## Na2PdF4 (space group P2_1/c)
r2SCAN results
mean onsite force constant of the sodium atoms: 60 N/m
mean onsite force constant of the palladium atoms: 383 N/m
mean onsite force constant of the fluorine atoms: 116 N/m

## Cs2NaLi2I5 (space group C2/m)
r²SCAN+rVV10 results
mean onsite force constant of the cesium atoms: 25 N/m
mean onsite force constant of the sodium atoms: 22 N/m
mean onsite force constant of the lithium atoms: 32 N/m
mean onsite force constant of the iodine atoms: 33 N/m